[r2SCAN+rVV10//rev-vdW-DF2] the reaction Co(iPr-amd)* + H* → Co* + HiPr-amd* on Co/Si-terminated CoSi2(110), HiPr-amd: N,N'-diisopropylacetamidine, iPr-amd: N,N'-diisopropylacetamidinate (remark: this method puts whole depositions too far uphill): ΔE_rxn (species adsorbed separately) = -0.21 eV
[optB88-vdW//rev-vdW-DF2] elementary step CCCHO* + * → CHCC* + O* on Rh(100) (remark: not checked against measurements): ΔE_rxn (species adsorbed separately) = 0.54 eV
[optB88-vdW//rev-vdW-DF2] Al(CH3)2Cl2* dissociating to Al(CH3)Cl2* + CH3* on Al/Cu-terminated θ-CuAl2 (101) (remark: this method puts whole depositions too far uphill): ΔE_rxn (species adsorbed separately) = -0.32 eV
[optB88-vdW//rev-vdW-DF2] H transfer from adsorbed C2H6 to the Si/Ti-terminated C54-TiSi2(131) surface (unit cell with a < b < c) to give C2H5* and H* (remark: not checked against measurements): ΔE_rxn (species adsorbed separately) = 0.29 eV
[rev-vdW-DF2] CO2* → CO* + O* on Ir(111) precovered with 3.9 × 10¹⁴ CO cm⁻², 1.03 nm² of surface per periodic cell (remark: not checked against measurements): ΔE_rxn (species adsorbed separately) = -0.52 eV
[optB88-vdW//rev-vdW-DF2] elementary step SiBr2* → SiBr* + Br* on the Si-terminated (10-12) surface of NbSi2 at a preadsorbed Si coverage of 15.6 nm⁻², 1.53 nm² of surface per periodic cell (remark: not checked against measurements; the surface itself rearranges; an adsorbed state may be short-lived; the layer rearranges into a lower form than its reference; the layer has a lower arrangement that the search missed; the layer is metastable): ΔE_rxn (species adsorbed separately) = -0.06 eV
[r2SCAN+rVV10//rev-vdW-DF2] rearrangement cyclo[CH(CH3)CH2N(CH3)2SiHO]* → SiHOCH(CH2N(CH3)2)(CH3)* on Ni (111) (remark: not checked against measurements): ΔE_rxn (species adsorbed separately) = 0.12 eV
[optB88-vdW//rev-vdW-DF2] decomposition of adsorbed SiHF3 to adsorbed SiHF2 and adsorbed F on silicon-terminated HfSi(210) (indexed with b < c < a) (remark: not checked against measurements): ΔE_rxn (species adsorbed separately) = -0.22 eV